DFT results

gaseous Hdmpd, Hdmpd: 2,4-dimethyl-1,3-pentadiene, dmpd: 2,4-dimethylpentadienyl
functional: PBE0-D3(BJ)
permanent dipole moment: 0.57 D
E_HOMO: -6.36 eV
computed frontier orbital energy gap: 5.99 eV
vibrational energy at 0 K: 445.0 kJ/mol
entropy S°(T) at T = 298 K: 378 J/(mol K)

β-Si₃N₄(0001) with Si-H and NH surface densities of 6.0 and 6.0 nm⁻², butanethiol adsorbed, in-plane cell area 1.50 nm²
functional: rev-vdW-DF2//r2SCAN+rVV10
remark: not checked against measurements
energy of molecular adsorption, with negative values meaning bound: -0.53 eV

atomic oxygen on the (111) surface of iridium precovered with 1.2 ethylcyclopentadienyl groups per square nanometer, slab cell with a surface area of 1.61 nm²
functional: RPBE//rev-vdW-DF2
remark: the same calculation in rev-vdW-DF2 missed its lab check on clean surfaces
E_f (vs. H₂O(g), H₂(g)): 0.90 eV

RuAl(110) (clean surface), P atom (bonded to 3 H, and to Ru of the surface) of intact adsorbed PH3, surface concentration Γ = 1.00 nm⁻²
functional: PBEsol ΔSCF on r2SCAN+rVV10 geometries
remark: not checked against measurements; at best metastable, as a reacted form is lower
EB(P 2p3/2) + Φ(adsorbate-free surface) − EB(P 2p3/2 of P bonded to 3 H in gas-phase PH₃): -1.71 eV

octafluorocyclobutane adsorbed on α-quartz SiO2(0001) with 9.7 geminal silanols per nm², molecularly adsorbed at 0.70 per nm²
functional: r2SCAN+rVV10
remark: this method missed its lab check
adsorption energy, defined as E(adsorbate/surface) − E(surface) − E(free adsorbate): -0.37 eV

low-density a-InGaZnO₄ model with ρ = 5.24 g·cm⁻³, O atom (bonded to 2 Ga and 1 Zn; 2.82 Å from the defect) at interstitial H (charge -1; as H on metal; nearest metals Ga at 1.6 Å, Zn at 1.7 Å, In at 3.3 Å, Ga at 3.4 Å and In at 3.4 Å)
functional: r2SCAN
remark: not checked against measurements; a learned potential made the glass; usually not the lowest form at this charge; without the cell's charged background, about 0.2 eV higher per unit of positive charge; with the core hole its sign may differ
initial-state oxygen 1s core-electron binding energy minus its mean value in the film without defects: -0.26 eV
initial-state O 1s core-level binding energy shift relative to the same atom in the defect-free structure: -0.27 eV

clean (100)-oriented TiN surface, reaction MoOF4 → MoOF3* + F* at a full inhibitor layer of acetic acid (bound by AcOH → C2H3O2* + ½ H2; 5.6 per nm²), in-plane cell area 1.78 nm²
functional: rev-vdW-DF2//r2SCAN+rVV10
remark: not checked against measurements; from a constrained structure, not a true saddle; the inhibitors move aside, over an unknown barrier
ΔETS (vs. separated reactants): 0.21 eV
ΔETS = ETS(with inhibitor) − ETS(without inhibitor), best site on each surface: 3.45 eV

monoclinic zirconia, S substitutional on O, 3-coordinate O site, mean O–Zr bond length 2.09 Å, spin-only moments 1 μB (charge +5) and 0 μB (charge +4), charge +4 in a higher-lying local minimum
functional: r2SCAN
remark: it has rearranged away from the named sites; one charge is never the lowest (negative U); an unsure charge correction; one charge would lose its carrier to a band; from an extrapolated curve; such values missed their lab check
reorganisation energy λ for q = +5, starting at the q = +4 equilibrium geometry: 0.88 eV
S (q = +5, from the q = +4 geometry): 21

amorphous In-Ga-Zn oxide (In:Ga:Zn = 1:3:2), O atom (bonded to 1 Ga and 2 Zn at 1.82 to 2.06 Å), defect-free, quenched sample 1
functional: HSE06 on r2SCAN geometries
remark: such values missed their lab check; a learned potential made the glass
nuclear quadrupole coupling constant C_Q of ¹⁷O: 5.77 MHz

Na substituted at the W position in non-crystalline WN, mean across local environments, one per site
functional: PBEsol on r2SCAN geometries
remark: not checked against measurements; a learned potential made the glass
substitution energy relative to bulk Na and bulk W: 0.69 eV

reaction AlH2(Me-amd)* → AlH(Me-amd)* + H* on Cu(111), Me-amd: N,N'-dimethylacetamidinate
functional: RPBE//rev-vdW-DF2
remark: no saddle, as the path falls straight to the products; a reactant or product has no intact minimum
peak energy of the proposed reaction pathway with respect to the gaseous reactant: -0.49 eV

interstitial F at the coincidence interface of C54 TiSi2(001) with bcc Ta(110), interfacial solute concentration 1 atom per 1.18 nm², surface meshes matched 6:15, azimuthal rotation 10.7°, epitaxial strains in Ta of 1.6% and 0.2%, Miller indices for a < b < c
functional: PBEsol
remark: not checked against measurements; an idealized interface, with no sites tried inside the Ta
ΔE_seg for the preferred segregation site, vs an interstitial site in bulk TiSi₂ (<0 = bound): -1.87 eV

hydroxylated monoclinic HfO2(-111), with 2.3 terminal OH and 2.3 bridging OH per nm², surface Hf atom (bonded to 7 O; 1.6 Å below the adsorbate-free surface's top heavy atom) beside intact adsorbed acetone, coverage 0.76 per nm²
functional: r2SCAN+rVV10
remark: a bond of the surface opens
shortest Hf–O bond: 2.06 Å
longest Hf–O bond length: 2.29 Å

H interstitial in amorphous In-Ga-Zn-O (In:Ga:Zn = 10:1:1), independent structural model 4 with 177 atoms
functional: HSE06
remark: a learned potential made the glass; not checked against measurements; the RPA puts such levels lower in energy
E_CBM − ε(+1/-1) for the lowest-energy site at each q (hydride only at q = -1): -1.15 eV
thermodynamic (+1/-1) level measured downwards from the conduction band minimum, with the site optimized separately for each charge state: -0.94 eV

rutile TiO2 with 4 Al for Ti and 2 O vacancies in 16 formula units, lowest arrangement found, stress-free, space group C2/m, the ideal rutile cell's axes a ≤ b
functional: PBEsol
remark: not checked against measurements
length of lattice vector a: 4.561 Å
b-axis length: 4.579 Å
unit-cell dimension c: 2.923 Å
volume per f.u.: 30.49 Å^3
maximum deviation of the cell angles from 90°: 3.0 degrees

monoclinic (P21/c) Hf0.5Zr0.5O2 with Pb on 9.38% of the cation sites and compensating vacancies on 4.69% of the O sites, stress-free, one quasi-random Zr15Hf14Pb3O61 cell
functional: HSE06
remark: not checked against measurements
ε∞ (mean): 4.52

Pt (platinum) (Fm-3m), free-standing (111) slab, 4.07 nm thick,, 18 atomic layers thick, [10-1] transport at 300 K, states projected onto atom-centered spheres
functional: PBEsol
layer-resolved ballistic conductance fraction (layer 13 from the top): 5.5 %
layer-resolved ballistic conductance fraction (layer 14 from the top): 5.4 %
layer-resolved ballistic conductance fraction (layer 15 from the top): 5.5 %
layer-resolved ballistic conductance fraction (layer 16 from the top): 5.7 %
layer-resolved ballistic conductance fraction (layer 17 from the top): 6.0 %
layer-resolved ballistic conductance fraction (layer 18 from the top): 5.2 %

gas-phase reaction Al(CH3O)(CH3)2 → AlH(CH3)2 + HCHO
functional: transition-state theory on ωB97M-V//PBE0-D3(BJ) with Lindemann falloff
remark: this method missed its lab check on main-group rates; the saddle lies below the separated products
common logarithm of the gas-phase rate coefficient in s⁻¹ at 300 °C, N₂ pressure 100 Pa: -4.7

the reaction Al(Me-amd)* → Al* + Me-amd* on Al-terminated θ-CuAl2(001) precovered with 10.9 Al per nm², 1.46 nm² cell, Me-amd: N,N'-dimethylacetamidinate
functional: RPBE//rev-vdW-DF2
remark: the surface itself rearranges; the saddle has no imaginary mode on a rigid slab
energy barrier for the surface reaction from the adsorbed initial state: 0.80 eV

HF-induced Si–Si bond breaking in water at a Si(OH)₂-Si edge position of the H-passivated Si10 cage mimicking Si(100), plus 3 explicit H2O, etchant conc. 1 M, proceeding associatively
functional: PBE0-D3(BJ)/SMD//B3LYP-D4
remark: this method missed its lab check; the vibrations don't confirm a saddle
largest free energy barrier at 25 °C measured from the reactants or any preceding minimum: 61.3 kJ/mol
log₁₀(k_TST/s⁻¹) per bond (25 °C, [etchant] = 1 M): 2.1

CuCl (110), ligand transfer Cl* + Hacac → acac* + HCl, which hands acac to a top Cu atom (originally bonded to 3 Cl), 1.60 nm² slab cell
functional: ωB97M-V//r2SCAN+rVV10
remark: r2SCAN+rVV10 missed its lab check on barriers; a lower path may exist; the whole slab distorted, so it may not be the real surface
reaction barrier with respect to the adsorbed reactant: 2.04 eV
apparent activation barrier relative to the separated reactants: 1.11 eV
reverse activation barrier relative to the adsorbed products: -0.07 eV

Pca2_1 Hf₀.₅Zr₀.₅O₂ (100) slab in vacuum (6 cation layers), polar axis along c, alternating Hf and Zr planes, 2 NH₃ adsorbed per 26 Å² surface cell on each side
functional: r2SCAN on r2SCAN+rVV10 geometries
remark: not checked against measurements
surface energy γ (mean of both faces, relative to the crystal and free NH3 at 0 K): 0.55 J/m²
relative energy ΔE taking the bulk m-phase (P21/c) and isolated NH₃ at 0 K as zero: 200.7 meV per cation
bulk energy difference ΔE, parent phase minus monoclinic (P21/c) phase: 54.6 meV per cation
adsorption energy per NH₃ relative to the bare film (negative if favorable): -0.836 eV

α-Al2O3 (R-3c), Hf on Al's site
functional: DD-RSH-CAM
remark: spin-orbit coupling matters here, and is left out; less sure for a partly filled d or f shell; a charge may not be stable; an unsure finite-size correction; the host's gap may be too wide; this method missed its lab check
E(-5/-3) - E_VBM: 9.87 eV
E_CBM - E(-5/-3): 0.11 eV

fluorine-terminated bixbyite-type In₂O₃(111) with a F surface density of 3.4 nm⁻², ligand transfer F* + SiHCl(CH3)2 → H* + SiFCl(CH3)2, which hands H to a top In atom (originally bonded to 3 O and 3 F), 1.78 nm² slab cell
functional: transition-state theory on r2SCAN+rVV10
remark: this method missed its lab check on barriers
log10 of the rate per empty site in s⁻¹ for gas-phase reactant at 1 Torr crossing the barrier at 150 °C: -5.0
log10 of the rate per empty site in s⁻¹ for gas-phase reactant at 1 Torr crossing the barrier at 250 °C: -4.0
log10 of the rate per empty site in s⁻¹ for gas-phase reactant at 1 Torr crossing the barrier at 350 °C: -3.2
log10 of the surface reaction rate constant in s⁻¹ at 150 °C, from the adsorbed state: 1.6
log10 of the surface reaction rate constant in s⁻¹ at 250 °C, from the adsorbed state: 3.7
log10 of the surface reaction rate constant in s⁻¹ at 350 °C, from the adsorbed state: 5.1